First-principles data

[r2SCAN+rVV10] NiO2 (nickel dioxide) in P6_3mc, No. 186, two-dimensional structure, 4 layers: conduction-band effective mass = 0.80 m₀
[LDA] ILaNiO6 in P312, No. 149: conduction-band effective mass = 1.72 m₀